When an O atom (bonded to 1 In, 1 Ga and 1 Zn at 1.86 to 2.17 Å) in reduced-density amorphous InGaZnO<sub>4</sub> (ρ = 5.24 g cm⁻³) (quenched sample no. 4, free of defects) is calculated with r2SCAN (remark: such values missed their lab check; a learned potential made the glass), the ¹⁷O C_Q is 6.12 MHz and the electric-field-gradient (EFG) asymmetry η is 0.61.